1. an O vacancy with 2 N in place of 2 O beside it near the interface of amorphous HfO2 on amorphous In2O3, 6.5 Å into the amorphous In2O3 from interface 1: r2SCAN (remark: one site in one model; shallow levels aren't counted; involves a charge at which two N have bonded as N2 or its anion; the defect moves or rebonds away from this site; includes a wider rearrangement of the stack) equilibrium charge state over the entire bandgap of amorphous In2O3 6 e